Computed values

Q: What does r²SCAN give for ScMg<sub>2</sub>Zr<sub>4</sub> in No. 65?
A: The hyperbolic spectral bandwidth Δ(ħω) is 0.00 eV and the mean imaginary part of the interband dielectric function from 800 to 2500 nm is 52.

Q: What does r²SCAN give for Mg<sub>6</sub>Pt<sub>5</sub>Ag in No. 10?
A: The hyperbolic spectral bandwidth Δ(ħω) is 0.00 eV and the mean imaginary part of the interband dielectric function from 800 to 2500 nm is 33.